Simulation summary

| crystal | symmetry | system | functional | result |
|---|---|---|---|---|
| divanadium nitride (V2N) | P-31m | Fe diffusion via vacancies, occupying the V lattice site, associated with a missing V atom | r2SCAN meta-GGA | Bader charge of Fe in the lowest-energy configuration 0.44 e; Fe magnetic moment in the lowest-energy configuration 2.42 μB; defect relaxation volume in the ground state -3.5 Å3; shortest Fe-N distance in the lowest-energy state 1.92 angstrom |
| tantalum (Ta) | Im-3m | Fe diffusion via vacancies, occupying the Ta lattice site, associated with a missing Ta atom | r2SCAN meta-GGA | Bader charge of Fe in the lowest-energy configuration -0.85 e; Fe magnetic moment in the lowest-energy configuration 1.59 μB; defect relaxation volume in the ground state -15.2 Å3; shortest Fe-Ta distance in the lowest-energy state 2.76 angstrom |